Calculated properties

- fluorinated m-HfO2(-111) at a coverage of 18.3 F atoms nm⁻², Sn atom (bonded to 4 N) of intact adsorbed Sn(NMe2)4, θ = 0.76 nm⁻²: r2SCAN ΔSCF on r2SCAN+rVV10 geometries (remark: its lab check passed, but had no case like this; the surface is metastable, as it has a lower form; its calibration, in a metal, may not carry over; a bond of the surface opens) binding energy Eb of the tin 3d5/2 level with respect to the vacuum level of the surface without adsorbates (calibrated to one measured line) 494.14 eV
- C at the Σ5 symmetric tilt GB in bcc W with boundary plane (310) and tilt axis [001], interstitial dopant, areal concentration 1.26×10¹⁸ m⁻²: PBEsol + Landauer transport (remark: the same calculation in r2SCAN missed its lab check on pure metals' clean boundaries; may not be converged) ΔRA relative to the clean boundary 0.010 fΩ m², RA product 1.04 fΩ m², mean electron reflectivity 49.7 %, Landauer G/A 0.4783 ×10¹⁵ S/m²
- wurtzite BeO in P63mc, hexagonal, complex formed by a substitutional boron impurity at the beryllium site and an interstitial hydrogen atom, in the q = -2 charge state: r2SCAN (remark: such values missed their lab check, which had only other elements; functionals differ on Be's initial-state shifts) initial-state Be 1s core-level binding energy shift relative to the pristine crystal for an atom 2.0 Å from the defect center -2.83 eV, initial-state Be 1s core-level binding energy shift relative to the pristine crystal for an atom 2.4 Å from the defect center -1.16 eV, initial-state Be 1s core-level binding energy shift relative to the pristine crystal for an atom 2.5 Å from the defect center -0.68 eV, initial-state Be 1s core-level binding energy shift relative to the pristine crystal for an atom 2.6 Å from the defect center -1.54 eV, initial-state Be 1s core-level binding-energy shift relative to the perfect crystal (single atom 2.7 Å from the defect center, lower value of the 2 inequivalent sites at that distance) -1.71 eV, initial-state Be 1s core-level shift (CLS, binding-energy scale) from pristine bulk for one atom in the shell 2.7 Å from the defect center, higher in value of the shell's 2 site classes -1.37 eV
- clean Cu2O(111), recoil ejection of O from the surface, 1.24 nm² slab at 0 K, O launched at 7.456 eV along the outward normal from 1.14 Å below the top atom, 4 bonds to substrate Cu, single run: r2SCAN molecular dynamics atomic-sphere-projected spin magnetic moment of the oxygen at 65.62 fs into the trajectory 1.40 μB, atomic-sphere-projected spin magnetic moment of the oxygen at 86.62 fs into the trajectory 1.41 μB
- 4H-SiC (P63mc) with Se on 2.78% of the C sites (1.3×10²¹ cm⁻³), periodic array of neutral dopants, site beside 4 Si (hexagonal), at the undoped r2SCAN lattice, site symmetry m, no spin-orbit coupling: r2SCAN (remark: not checked against measurements; another form is close in energy, and other methods may prefer it; the conduction band edge is ill-defined) dopant-induced shift of the lowest CBM sublevel -0.709 eV, unfolded spectral weight of the lowest component of the split conduction band minimum 33 %, doping-induced energy shift of the second level from the bottom of the split CB edge manifold -0.064 eV, spectral weight of the second-lowest level of the split conduction band edge 47 %, dopant-induced energy shift of the third-lowest level arising from conduction-band-edge splitting 0.458 eV, percentage spectral weight of the third-lowest split CBM level 13 %
- Si, complex formed by a substitutional aluminum atom and a native silicon interstitial, spin-polarized, total moment 1 μB at charge state +2 and 0 μB at charge state +1: HSE06 + one-dimensional multiphonon theory (remark: it has rearranged away from the named sites; other routes probably dominate; such values missed their lab check badly, and real capture can be far faster) hole-capture cross section of the +1 charge state at room temperature, direct multiphonon process 3.6e-24 cm², hole-capture cross section of the +1 charge state at 450 K, direct multiphonon process 1.4e-23 cm², hole capture coefficient Cp at room temperature by direct multiphonon capture, initial charge state +1 5.6e-17 cm³/s, activation energy of the hole capture cross section near 300 K for charge state +1 0.08 eV
- hydroxylated monoclinic ZrO2(-111) surface bearing 4.5 bridging OH per nm², reaction O-AlEt2* + H2O → O-AlEt(OH)* + C2H6 (co-reactant's ligand exchange; following O-H* + AlEt3 → O-AlEt2* + C2H6; the grafted Al is bonded to two O of the surface), periodic cell with a 1.33 nm² cross section: r2SCAN+rVV10 (remark: this method missed its lab check on barriers; a higher saddle may lie on the way; a lower path may exist; the barrier may be largely the molecule's release from another site) E(TS) − E(adsorbed reactants) 1.64 eV, E(TS) − E(separated reactants) 0.25 eV
- HfO4Zr in Pc, monoclinic, complex formed by a substitutional titanium impurity at the hafnium site and an interstitial hydrogen atom, polar orthorhombic phase, Hf and Zr in alternate (001) planes, charge -2, spin 1/2, about C1 symmetry, nucleus: Zr with 7 O at 2.05 to 2.25 Å, 3.42 Å from the atom with the most spin: PBEsol on HSE06 geometries (remark: hardly checked against measurements for such a metal; the isotropic part lacks core polarization) ⁹¹Zr anisotropic hyperfine coupling constant b (A∥ = a + 2b) 0.05 MHz
- an Al vacancy near the interface of pseudomorphic Al0.5Ga0.5N on GaN(0001), 1.6 Å into the Al0.5Ga0.5N from interface 1, the Ga face, (0001), of GaN against Al0.5Ga0.5N, at a site bonded to 4 N: HISS (remark: one site in one model; the defect moves or rebonds away from this site; the same calculation in HSE06 missed its lab check) effective U for charge state +3 0.95 eV
- hydrolysis of the Si-Si bond in Si(SiH3)F2-SiH3 (a cluster model of silicon) in aqueous solution, 1 extra explicit H2O, pure water, direct path, no adduct: ωB97M-V/SMD//B3LYP-D4 (remark: this method missed its lab check; the change with temperature is unreliable) ΔG‡(80 °C, largest rise from reactants or any earlier minimum) 114.9 kJ/mol, log₁₀(k_TST/s⁻¹) per bond (pure H₂O, 80 °C) -4.1, ΔG‡(160 °C, largest rise from reactants or any earlier minimum) 126.3 kJ/mol, log₁₀(k_TST/s⁻¹) per bond (pure H₂O, 160 °C) -2.3
- the product complex of the gas-phase ligand exchange WOF4 + SiCl(CH3)3 → WOClF3 + SiF(CH3)3, singlet: ωB97X-D3(BJ) Si-F internuclear distance for the bond formed in going from reactants to products 1.67 angstrom, MBO of the Si–F bond that forms in the reaction 0.80
- gaseous MoOCl(NEt2), name: chloro(diethylamido)oxomolybdenum: G0W0@ωB97X-D3(BJ)//ωB97X-D3(BJ) (remark: not checked against measurements; a ground state's spin is unsure) BE of occupied level 19 (levels counted from the highest, degeneracies grouped) 13.7 eV, BE of occupied level 20 (levels counted from the highest, degeneracies grouped) 14.7 eV, BE of occupied level 21 (levels counted from the highest, degeneracies grouped) 15.2 eV, BE of occupied level 22 (levels counted from the highest, degeneracies grouped) 15.8 eV, BE of occupied level 23 (levels counted from the highest, degeneracies grouped) 16.6 eV, BE of occupied level 24 (levels counted from the highest, degeneracies grouped) 16.7 eV
- cobalt interstitial in amorphous TiSi2O6, charge state 0, averaged over the lowest-energy site in each cell: HSE06 on r2SCAN geometries (remark: not checked against measurements; a learned potential made the glass; charge or spin leaves the guest in some cells; this method may prefer other sites) insertion energy relative to an isolated Co atom -1.72 eV
- GaN, interstitial iron atom, spin-polarized, total moment 4 μB at charge state +2 and 3 μB at charge state +1: HSE06 (remark: such barriers missed their lab check, and real ones can be far lower) Eb,n (classical, CC diagram, q = +2 before capture) 0.21 eV, Marcus electron-capture barrier, q = +2 0.21 eV, Marcus barrier height for hole trapping at the defect with charge +1 0.50 eV
- bixbyite O3Y2, complex formed by a substitutional nitrogen impurity at the oxygen site and a substitutional nitrogen impurity at the oxygen site, charge +4, C1 symmetry, local vibrational mode: the only one, mainly a stretch of N-N: RPBE at r2SCAN's lattice (remark: its lab check passed, but had no case like this) ν_harm 2064 cm⁻¹
- gas-phase dissociative electron attachment e⁻ + SeMe(OtBu) → Se(OtBu)⁻ + CH3: r2SCAN-D4//ωB97X-D3(BJ) (remark: not checked against measurements) 0 K thermochemical limit for the reaction 0.60 eV
- gaseous AlBr3(thf), name: tribromo(tetrahydrofuran)aluminium: G0W0@ωB97X-D3(BJ)//ωB97X-D3(BJ) (remark: not checked against measurements) BE of occupied level 20 (levels counted from the highest, degeneracies grouped) 25.3 eV, BE of occupied level 21 (levels counted from the highest, degeneracies grouped) 26.5 eV, BE of occupied level 22 (levels counted from the highest, degeneracies grouped) 34.0 eV
- the reaction Mo(acac)3* + O* → Mo(CH3C(O)CC(CH3)O)(acac)2* + OH* on Mo(110) precovered with 6.8 O per nm², 1.75 nm² cell, acac: acetylacetonate: r2SCAN+rVV10//rev-vdW-DF2 (remark: the same calculation in rev-vdW-DF2 missed its lab check on clean surfaces' barriers; close to its periodic image, so may depend on the cell's size) activation energy Ea (reference: reactants adsorbed separately) 2.30 eV
- silver interstitial in amorphous La2Si2O7, in charge state +1, mean value across supercells: r2SCAN (remark: a learned potential made the glass) Bader charge of Ag in the initial state of the migration 0.58 e, initial-state total magnetic moment for migration 0.0 μB, nearest-neighbor distance of Ag in the initial state of migration 2.14 angstrom, lattice strain energy of the amorphous network before the migration jump 0.56 eV
- CaO in Fm-3m, cubic, sheared along [110] on (001), cell otherwise free to relax: RPBE shear force per unit deformed area at 21% shear strain 11.6 GPa, shear force per unit deformed area at 24.5% shear strain 12.1 GPa, shear force per unit deformed area at 28% shear strain 12.0 GPa, shear force per unit deformed area at 31.5% shear strain 11.4 GPa
- gas-phase ion-pair formation e⁻ + ZrCl3(NMe2) → ZrCl2(NMe2)⁺ + Cl⁻ + e⁻: CCSD(T)//ωB97X-D3(BJ) (remark: not checked against measurements) 0 K thermochemical limit for the reaction 8.29 eV
- amorphous form of Ga2O3, O atom (bonded to 3 Ga; 2.70 Å from the defect) at interstitial H (charge -1; as H on metal; nearest metals Ga at 1.5 Å, Ga at 2.6 Å, Ga at 2.6 Å, Ga at 2.7 Å and Ga at 3.4 Å): r2SCAN (remark: such values missed their lab check; a learned potential made the glass; usually not the lowest form at this charge) C_Q (e²qQ/h) of ¹⁷O 4.01 MHz, EFG tensor asymmetry 0.59
- rutile O2Ti, substitutional technetium impurity at the titanium site, spin-polarized, total moment 2 μB at charge state -1 and 3 μB at charge state -2: HSE06 (remark: depends on the cell's size) mass-weighted displacement ΔQ between charge states -1 and -2 2.46 amu^½ Å, ΔR_max between charge states -1 and -2 0.11 angstrom
- the gas-phase protolysis MoF5 + H2O2 → Mo(OOH)F4 + HF: PBE0-D3(BJ)//ωB97X-D3(BJ) (remark: the same calculation in ωB97M-V missed its lab check on transition metals' reaction enthalpies) enthalpy change from reactants to products at 298 K -13.8 kJ/mol